Computed values

HgAlSbSe (space group R3m)
functional: PET-OMat-S (machine-learned potential)
enthalpy of formation: -0.25 eV atom⁻¹

Sr₂AgMg (space group P2₁/m)
functional: PET-OMat-S (machine-learned potential)
enthalpy of formation: -0.17 eV atom⁻¹

FeMn₃Ni₃ (space group R3m)
functional: DFT-r2SCAN
density of states within about 0.2 eV of the Fermi energy: 1.462 states/eV per atom

ordered CsLaS₀.₅Se₁.₅ (space group P3m1)
functional: optPBE-vdW
remark: without LO-TO splitting
highest Γ-point phonon frequency: 226 cm-1

ordered In₀.₅Al₀.₅P₀.₅As₀.₅ (space group P3m1), +3% uniaxial strain parallel to [11̄00]
functional: DFT (LDA)
calculated Eg (direct): 0.618 eV

SrCu₂Se₄ (space group I4₁/a)
functional: DFT-r2SCAN
volume per atom: 24.5 Å3/atom

Al₂SnS₄ (space group Cmcm)
functional: DFT-PBEsol
enthalpy of formation: -0.86 eV atom⁻¹

ordered Ge₀.₇₅Sn₀.₂₅Se₀.₅Te₀.₅ (space group P4mm), ε = +1.6% along [110], all other strain components zero
functional: DFT-HSE06
calculated Eg (direct): 0.674 eV
elastic strain energy: 3.454 meV atom⁻¹
uniaxial normal stress (compression negative): 2.090 GPa